Simulation summary

Crystal  Symmetry  Case  Method  Result
hexagonal La2O3  -  Si substitutional on La, charge +1, nearly C3v symmetry, local vibrational mode: the 3rd highest of 3, mainly a stretch of O-Si  DFT (r2SCAN)  fraction of the mode's kinetic energy localized on the defect's Si atom 0.36; normalized kinetic energy distribution (KED) weight in the mode for a neighboring O atom 1.68 Å away from the defect's Si 0.17; kinetic energy distribution (KED) fraction for the most strongly contributing of 3 O atoms located 1.65 Å from the defect Si 0.16; kinetic energy distribution (KED) fraction for the 2nd most contributing of 3 O atoms located 1.65 Å from the defect Si 0.15; fraction of the mode's kinetic energy on an O atom 1.65 Å from the defect's Si (3rd largest fraction among 3 such atoms) 0.14; angle between the c axis and the displacement of the defect Si atom 2 °
zinc-blende SiGe  F-43m  Ga substitutional on Si adjacent to interstitial O, an ordered alloy, charge -1, Cs symmetry, local vibrational mode: the 2nd highest of 3  DFT (r2SCAN)  fraction of the mode's kinetic energy on a Si atom 1.61 Å from the defect's O atom 0.40; fraction of the mode's kinetic energy localized on the defect's O atom 0.39; fraction of the mode's kinetic energy on a Ge atom 1.81 Å from the defect's O atom 0.18; vibration angle of the defect's O atom from a ⟨111⟩ direction 16 °